First-principles data

* GaAl3SbAs3 (P3m1), (0001) biaxial strain, ε∥ = +2.4%, ε⊥ = 0: MACE-MPA-0 (machine-learned potential) energy relative to the unstrained cell 12.95 meV/atom, mean in-plane stress, positive in tension 3.223 GPa
* V9Nb2 (C2/m): DFT-PBEsol volume 13.8 Å³/atom
* Co4Ga3Al (R-3m): DFT-PBEsol volume 11.4 Å³/atom
* Zr3Ni4Si3Ge (Imm2), (001) in-plane biaxial strain of -1%: DFT-r2SCAN density of states within about 0.4 eV of the Fermi level 0.370 states/eV per atom, energy relative to the unstrained cell 3.217 meV/atom, mean in-plane stress, positive in tension -3.706 GPa